Relaxed structures from a DFT study of interstitial C near the interface of SiO2 on the polar faces of 4H-SiC (model 3)

They can include metastable forms and reference structures, such as a clean host or a free molecule. Learned potentials proposed many of the starting structures, and made any amorphous part.

A periodic cell (C183H16O124Si238, charge -2), relaxed in HSE06:
561
Lattice="10.6704 11.089 0 -11.524 11.089 0 -0.2774 0.1456 26.3739" pbc="T T T"
C 4.109 4.491 0.619
C 3.271 7.478 0.592
C 3.691 15.589 0.606
C 2.841 18.581 0.591
C -0.973 3.012 0.743
C 5.503 9.64 0.691
C -5.595 9.653 0.684
C -3.494 11.882 0.673
C 7.598 11.876 0.692
C -6.502 12.617 0.712
C 4.599 12.615 0.708
C -1.398 14.105 0.735
C -4.4 14.854 0.689
C 6.706 14.857 0.683
C 0.723 16.312 0.75
C 0.031 0.055 0.762
C 1.95 2.184 0.761
C 1.147 5.22 0.757
C -1.805 5.968 0.803
C -4.789 6.714 0.764
C 6.305 6.707 0.774
C 0.33 8.172 0.798
C -2.589 8.981 0.821
C 8.508 8.979 0.822
C -8.692 10.415 0.842
C 2.409 10.411 0.835
C -0.392 11.144 0.751
C 1.526 13.273 0.751
C -2.234 17.06 0.793
C -0.098 19.264 0.799
Si 3.283 13.843 1.242
Si -2.253 4.244 1.336
Si 2.858 5.738 1.279
Si -6.091 7.946 1.304
Si 5.005 7.938 1.315
Si -6.917 10.888 1.294
Si 4.183 10.885 1.291
Si -1.755 12.356 1.282
Si 9.338 12.354 1.293
Si -4.793 13.117 1.32
Si 6.305 13.119 1.323
Si -7.818 13.839 1.254
Si 0.297 14.589 1.345
Si -2.682 15.334 1.327
Si -5.686 16.07 1.317
Si 5.418 16.074 1.309
Si 2.435 16.833 1.27
Si 0.72 3.498 1.353
Si -0.11 6.457 1.38
Si -3.072 7.206 1.357
Si 2.027 8.658 1.378
Si -0.871 9.447 1.414
Si -3.925 10.186 1.371
Si 7.17 10.18 1.381
Si -0.537 17.547 1.374
Si -3.502 18.294 1.358
Si 1.597 19.751 1.383
Si -1.301 20.536 1.42
Si -9.905 11.635 1.635
Si 1.197 11.635 1.626
C 0.742 3.499 3.24
C -2.247 4.237 3.223
C 2.88 5.731 3.184
C -3.085 7.217 3.236
C -6.092 7.943 3.197
C 5.004 7.941 3.206
C -3.934 10.165 3.239
C 7.162 10.162 3.248
C -6.933 10.889 3.201
C 4.166 10.888 3.201
C -1.797 12.366 3.199
C 9.298 12.365 3.209
C -4.8 13.111 3.202
C 6.297 13.113 3.206
C -7.807 13.85 3.173
C 3.293 13.852 3.166
C 0.318 14.589 3.232
C -2.674 15.328 3.216
C -5.672 16.069 3.201
C 5.429 16.07 3.195
C 2.456 16.821 3.177
C -3.512 18.306 3.236
C -0.101 6.46 3.258
C 2.038 8.666 3.261
C -0.922 9.427 3.285
C -0.528 17.549 3.252
C 1.609 19.756 3.263
C -1.351 20.516 3.29
C -9.914 11.633 3.42
C 1.186 11.633 3.413
Si 2.453 4.003 3.838
Si -3.525 5.476 3.845
Si 4.578 6.216 3.84
Si -5.226 11.387 3.85
Si -3.088 13.599 3.838
Si 8.008 13.599 3.848
Si -6.092 14.345 3.825
Si 5.006 14.347 3.827
Si 2.031 15.092 3.832
Si -3.953 16.565 3.842
Si 4.155 17.306 3.835
Si 0.305 1.794 3.918
Si -0.537 4.737 3.871
Si 1.607 6.946 3.878
Si -1.375 7.697 3.885
Si -4.378 8.433 3.851
Si 6.718 8.433 3.858
Si -7.358 9.169 3.864
Si 3.739 9.171 3.869
Si 0.766 9.887 3.948
Si -2.22 10.654 3.874
Si 8.875 10.654 3.883
Si 5.871 11.388 3.857
Si -8.184 12.138 3.893
Si 2.916 12.139 3.891
Si -0.117 12.883 3.909
Si -0.962 15.826 3.862
Si 1.181 18.033 3.873
Si -1.802 18.785 3.884
Si 0.337 20.975 3.952
C 2.459 4.002 5.734
C -3.522 5.476 5.733
C 4.584 6.219 5.73
C -4.378 8.429 5.737
C 6.719 8.43 5.745
C -5.225 11.384 5.735
C 5.873 11.385 5.744
C -3.088 13.602 5.73
C 8.007 13.602 5.739
C -6.084 14.346 5.718
C 5.015 14.346 5.72
C 2.037 15.089 5.73
C -0.953 15.829 5.748
C -3.949 16.566 5.731
C 4.16 17.306 5.726
C 0.317 1.788 5.79
C -0.529 4.741 5.758
C 1.61 6.954 5.764
C -1.379 7.697 5.768
C -7.359 9.174 5.752
C 3.738 9.177 5.758
C 0.761 9.902 5.814
C -2.229 10.649 5.759
C 8.867 10.649 5.768
C -8.195 12.136 5.77
C 2.903 12.136 5.771
C -0.106 12.877 5.782
C 1.184 18.04 5.759
C -1.806 18.784 5.767
C 0.333 20.99 5.818
Si -4.801 13.112 6.348
Si 0.753 3.515 6.393
Si -2.238 4.244 6.368
Si 2.885 5.723 6.38
Si -0.097 6.466 6.394
Si -3.091 7.2 6.371
Si -6.083 7.936 6.372
Si 5.012 7.939 6.377
Si 2.041 8.672 6.415
Si -0.953 9.416 6.412
Si -3.941 10.149 6.368
Si 7.155 10.152 6.381
Si -6.926 10.894 6.382
Si 4.172 10.898 6.394
Si -9.914 11.643 6.407
Si 1.186 11.642 6.407
Si -1.81 12.374 6.381
Si 9.282 12.375 6.396
Si 6.295 13.113 6.362
Si -7.785 13.864 6.371
Si 3.317 13.863 6.378
Si 0.332 14.604 6.384
Si -2.661 15.333 6.354
Si -5.66 16.074 6.35
Si 5.44 16.072 6.358
Si 2.462 16.809 6.377
Si -0.522 17.554 6.388
Si -3.517 18.291 6.37
Si 1.614 19.757 6.41
Si -1.382 20.503 6.415
C -2.229 4.248 8.239
C -3.082 7.204 8.244
C -6.086 7.933 8.25
C -3.939 10.142 8.245
C -1.806 12.37 8.248
C -4.803 13.109 8.223
C 6.295 13.109 8.235
C -7.791 13.863 8.245
C -2.651 15.338 8.228
C -5.662 16.076 8.229
C 5.438 16.071 8.235
C -3.51 18.294 8.246
C 0.759 3.514 8.273
C 2.882 5.726 8.263
C -0.09 6.477 8.275
C 5.009 7.936 8.258
C 2.037 8.677 8.296
C -0.95 9.422 8.292
C 7.157 10.145 8.262
C -6.932 10.892 8.255
C 4.166 10.896 8.27
C -9.915 11.644 8.289
C 1.181 11.642 8.291
C 9.288 12.37 8.264
C 3.311 13.859 8.252
C 0.337 14.603 8.262
C 2.459 16.812 8.258
C -0.515 17.564 8.269
C 1.611 19.762 8.29
C -1.378 20.506 8.294
Si -4.367 14.844 8.827
Si 2.039 2.284 8.919
Si -0.956 3.008 8.89
Si 4.151 4.49 8.886
Si 1.179 5.24 8.915
Si -1.8 5.977 8.889
Si -4.788 6.71 8.87
Si 6.309 6.715 8.865
Si 3.306 7.44 8.926
Si 0.331 8.198 8.946
Si -2.651 8.917 8.914
Si -5.649 9.656 8.877
Si 5.446 9.661 8.893
Si -8.636 10.4 8.911
Si 2.462 10.404 8.925
Si -0.531 11.147 8.927
Si 10.567 11.144 8.924
Si -3.513 11.871 8.853
Si 7.576 11.879 8.886
Si -6.52 12.626 8.865
Si 4.587 12.63 8.9
Si 1.616 13.371 8.919
Si -1.374 14.093 8.867
Si 6.73 14.838 8.861
Si 3.729 15.576 8.897
Si 0.758 16.327 8.908
Si -2.222 17.07 8.874
Si 2.883 18.525 8.92
Si -0.094 19.284 8.942
Si -3.08 20.008 8.923
C -3.935 3.751 10.716
C -4.78 6.716 10.731
C -3.519 11.863 10.717
C -6.53 12.626 10.742
C -1.375 14.084 10.738
C -4.361 14.847 10.683
C -5.205 17.807 10.734
C -0.956 2.999 10.758
C 4.144 4.492 10.772
C 1.176 5.244 10.804
C -1.779 5.985 10.758
C 3.297 7.434 10.828
C -2.639 8.913 10.808
C -5.65 9.653 10.753
C 5.444 9.651 10.769
C -8.634 10.403 10.796
C 2.46 10.408 10.813
C -11.624 11.145 10.811
C -0.539 11.158 10.828
C 7.571 11.868 10.75
C 4.582 12.628 10.779
C -9.478 13.379 10.817
C 1.617 13.378 10.807
C 3.72 15.577 10.772
C 0.751 16.33 10.797
C -2.203 17.074 10.751
C 2.875 18.521 10.819
C -3.066 19.997 10.827
C 0.339 8.217 10.854
C -0.085 19.296 10.853
Si -5.217 4.983 11.332
Si -4.801 13.113 11.264
Si -2.64 15.338 11.294
Si -5.65 16.078 11.291
Si 0.729 3.518 11.411
Si -2.233 4.259 11.364
Si -3.075 7.161 11.433
Si -6.067 7.917 11.379
Si 5.023 7.923 11.386
Si -3.937 10.139 11.37
Si 7.155 10.149 11.394
Si -6.92 10.891 11.378
Si 4.179 10.9 11.408
Si -9.911 11.644 11.422
Si 1.182 11.656 11.433
Si -1.855 12.385 11.413
Si 9.255 12.372 11.418
Si 6.3 13.13 11.381
Si 0.317 14.603 11.399
Si -3.497 18.251 11.424
Si 2.865 5.705 11.473
Si -0.093 6.484 11.455
Si -9.04 8.694 11.483
Si 2.049 8.7 11.498
Si -0.95 9.442 11.504
Si -7.765 13.87 11.461
Si 3.338 13.87 11.49
Si 2.453 16.786 11.469
Si -0.508 17.566 11.451
Si -1.367 20.529 11.504
C -5.258 5.02 13.117
C -4.806 13.095 13.068
C -2.615 15.351 13.113
C -5.667 16.083 13.1
C -2.193 4.265 13.169
C -6.067 7.901 13.241
C -3.953 10.124 13.239
C 6.324 13.103 13.196
C 0.716 3.521 13.282
C -0.059 6.505 13.349
C -3.065 7.137 13.316
C 5.029 7.881 13.253
C 7.144 10.107 13.258
C -6.898 10.891 13.257
C 4.194 10.881 13.284
C -9.893 11.674 13.296
C 1.176 11.681 13.311
C 9.243 12.348 13.286
C -1.913 12.401 13.334
C 0.278 14.615 13.275
C -3.492 18.195 13.34
C 2.861 5.681 13.427
C -9.007 8.724 13.416
C 2.083 8.721 13.437
C -7.722 13.877 13.434
C 3.35 13.872 13.406
C 2.43 16.77 13.413
C -0.487 17.579 13.364
C -0.939 9.473 13.458
C -1.356 20.541 13.457
Si -5.193 11.429 13.745
Si 0.253 1.785 13.804
Si 4.628 6.141 13.845
Si -4.346 8.355 13.811
Si 6.746 8.354 13.822
Si 5.904 11.434 13.809
Si -0.185 12.892 13.82
Si -3.24 13.751 13.831
Si 4.201 17.243 13.844
Si -0.589 4.776 13.878
Si -3.597 5.268 13.921
Si -7.229 9.167 13.946
Si -8.155 12.116 13.898
Si 2.939 12.136 13.895
Si -5.873 14.397 13.862
Si -1.006 15.855 13.869
Si -3.986 16.361 13.852
Si -2.694 2.597 13.967
Si 2.386 3.915 14.027
Si 1.63 6.994 14.033
Si -1.395 7.689 13.977
Si 3.86 9.164 13.966
Si -10.28 9.996 14.047
Si -2.317 10.669 13.972
Si 8.792 10.665 13.969
Si 5.275 14.47 14.005
Si 1.976 14.997 14.008
Si 1.227 18.084 14.017
Si -1.804 18.775 13.99
Si 0.806 10.002 14.055
C -4.358 14.825 15.074
C -4.015 3.949 15.202
O 0.148 1.818 15.419
O 6.708 8.197 15.44
O -4.379 8.282 15.438
O 5.959 11.488 15.44
O -5.072 11.661 15.36
O -0.341 12.968 15.433
O -0.707 4.99 15.511
O 4.846 5.901 15.453
O -6.352 6.077 15.465
H -1.408 7.672 15.459
O -8.096 11.939 15.523
O 2.983 11.945 15.523
O -1.311 15.939 15.505
H -1.828 18.741 15.472
C -3.025 3.05 15.647
O 4.229 9.086 15.599
O -6.861 9.158 15.578
O 8.472 10.644 15.602
O -2.636 10.699 15.609
O 1.616 14.736 15.649
O 2.066 3.629 15.66
O 1.715 7.147 15.685
O -10.068 10.247 15.695
O 1.009 10.254 15.704
O 1.32 18.284 15.659
H -4.355 14.818 16.158
Si 7.13 11.035 16.449
Si -3.989 11.108 16.419
Si 1.016 2.641 16.486
Si -5.535 8.745 16.463
Si 5.57 8.696 16.475
Si 0.59 13.749 16.489
H -2.571 2.966 16.618
Si -9.124 11.268 16.573
Si 1.967 11.272 16.574
Si 4.712 6.01 17.046
Si -0.561 4.89 17.097
Si -6.391 6.075 17.056
Si -1 15.983 17.087
Si 1.854 6.729 17.241
Si 1.433 17.863 17.214
O 6.35 9.85 17.285
O -4.793 9.961 17.25
O -9.806 12.546 17.327
O 1.266 12.548 17.317
O -3.631 12.298 17.439
O -0.012 3.41 17.466
O 3.186 5.869 17.485
O 5.243 7.475 17.488
O -5.859 7.553 17.504
O -0.418 14.529 17.49
O 0.164 16.973 17.51
O 2.749 17.011 17.518
O 0.628 5.819 17.632
O 7.557 12.064 17.591
O -8.377 10.544 17.802
O 2.709 10.555 17.809
O -6.026 15.894 17.769
O 5.046 15.972 17.799
O -1.754 5.504 18.021
O -2.186 16.579 18.029
O 1.838 7.857 18.409
O 1.375 18.973 18.395
Si -3.92 12.741 18.938
O 6.572 14.195 18.926
Si 7.163 12.698 18.98
O -4.47 14.257 19.028
Si -5.788 15.181 19.191
Si 5.305 15.163 19.154
Si -1.457 6.272 19.434
O -0.573 7.65 19.441
Si -8.505 10.53 19.41
Si 2.579 10.544 19.418
Si -1.895 17.369 19.439
O -1.012 18.745 19.439
O 4.043 14.26 19.635
Si 0.928 8.217 19.709
O -4.999 11.765 19.667
O -7.035 14.258 19.652
Si 0.487 19.32 19.709
O -9.927 9.839 19.843
O 1.165 9.827 19.838
O 6.086 11.753 19.751
O -2.522 12.636 19.751
O 8.535 12.735 19.846
O -7.256 9.607 19.905
O 3.829 9.634 19.93
O -2.902 6.701 20.004
O -3.347 17.796 19.983
O -8.439 12.02 20.065
O 2.631 12.033 20.071
O -5.043 5.158 20.317
O -5.534 16.33 20.297
O -0.699 5.173 20.375
O -1.132 16.287 20.391
O -5.231 7.816 20.522
O 5.886 7.899 20.503
Si -4.303 6.514 20.768
Si -7.662 13.257 20.768
Si 3.416 13.276 20.76
Si -4.75 17.665 20.752
Si -6.311 8.915 21.019
Si 4.775 8.947 21.042
O 1.38 7.623 21.164
O 0.943 18.722 21.16
Si -5.234 11.673 21.275
Si 5.829 11.696 21.35
Si -2.45 12.72 21.354
Si 8.586 12.815 21.441
O -5.488 10.138 21.715
O -6.483 12.608 21.675
O 4.571 12.638 21.705
O 2.484 14.155 21.744
Si -0.744 4.504 21.836
O 5.555 10.163 21.796
O -8.583 14.123 21.77
O -2.037 14.203 21.78
Si -1.171 15.553 21.824
O -1.718 3.221 21.89
O 3.828 8.11 22.04
O -7.284 8.15 22.048
O -1.404 11.673 21.989
O 9.677 11.795 22.049
O -3.907 12.305 21.954
O 7.148 12.337 22.041
O 2.792 5.684 22.096
O 2.372 16.806 22.102
Si 2.481 7.265 22.292
O -4.415 17.482 22.331
Si 2.046 18.383 22.294
O 0.698 4.117 22.426
O -3.964 6.334 22.35
O 0.274 15.259 22.453
Si 2.295 4.239 22.623
Si 1.876 15.358 22.621
O -1.408 5.591 22.814
O -1.941 16.529 22.831
O -2.308 9.577 23.28
O 8.735 9.672 23.285
Si -2.834 5.964 23.43
Si -1.591 11.02 23.446
Si -3.306 17.089 23.422
Si 9.49 11.091 23.478
O 2.041 7.58 23.859
O 1.594 18.706 23.857
O -11.232 11.046 24.137
O -0.126 11.041 24.123
O 2.686 4.182 24.212
O 2.298 15.285 24.201
O -2.822 18.382 24.242
O -2.504 7.238 24.346
Si -3.043 8.725 24.441
Si -3.447 19.83 24.43
O -3.288 4.84 24.471
O -4.65 8.676 24.521
O -2.519 11.864 24.451
O 8.596 11.943 24.51
O -3.884 16.099 24.532
O 6.475 8.596 24.558
O -6.29 15.126 24.644
O 4.868 15.267 24.616
O -7.141 9.129 24.7
O 3.984 9.077 24.698
O 5.975 11.071 24.688
O -5.177 11.155 24.692
O 6.644 13.489 24.695
O -4.294 13.562 24.669
O 4.087 6.37 24.773
O 3.642 17.51 24.768
Si 3.898 4.79 25.124
Si -7.933 7.748 25.055
Si 3.184 7.703 25.056
Si 3.493 15.927 25.113
Si 5.399 9.648 25.216
Si -5.724 9.709 25.204
Si -3.933 12.096 25.194
Si 7.151 12.074 25.221
Si -4.791 14.97 25.216
Si 6.333 14.96 25.204
Si -10.708 11.49 25.587
Si 0.394 11.487 25.575
O 1.36 1.969 25.736
O 0.935 13.057 25.725
O -2.546 9.403 25.811
O 8.561 9.404 25.812
O -9.36 10.558 25.808
O 1.743 10.558 25.801
H -1.216 3.181 26.021
H 0.816 5.357 26.033
H -5.047 6.862 26.044
H -6.777 12.747 25.989
H 4.333 12.743 25.985
H -1.641 14.274 26.012
H 0.391 16.449 26.026
H -2.051 6.129 26.089
H 6.047 6.852 26.054
H 0.051 8.327 26.076
H -2.483 17.227 26.078
H -0.378 19.424 26.077
